Within a mean-field microkinetic model on RPBE//rev-vdW-DF2 (worse than guessing on published processes), thermal ALD of Pt on Pt(111) from Pt(CH2CHCH2)2, then HI, then H2 (doses: 10 Pa for 2 s then 100 Pa for 10 s then 100 Pa for 10 s, with 5 s purges) (remark: this model missed its lab check; the precursor already loosens a ligand as it lands; the model has no sink for the precursor's carbon, so any that stays limits growth; unlimited, CVD-like growth from an endless supply of gas, with solid C favoured) is found to have a net growth per cycle of platinum at a deposition temperature of 300 °C of 6.0 atoms/nm² and a net growth per cycle of platinum at a deposition temperature of 400 °C of 6.2 atoms/nm².